First-principles data

[r²SCAN+rVV10] hydroxylated (101) face of α-cristobalite SiO2 with 4.9 OH nm⁻² present as single silanols, band of the symmetric C-H stretch of CH2 bonded to two C (mixed with the C-H stretch of CH2 bonded to two C; the lower in wavenumber of 2 such; one mode per cell) at the reacting site after the step O-H* + Ir(EtCp)(cod) → O-Ir(cod)* + EtCpH (cod = 1,5-cyclooctadiene), 1.6 nm² cell (remark: the product may have lower forms): mean internuclear distance r of the bonds taking part in the stretch = 1.099 Å, k_∥ (Cartesian, interatomic, along the bond) = 28.2 eV/Å², relative weight of the specified vibration in the band = 71 %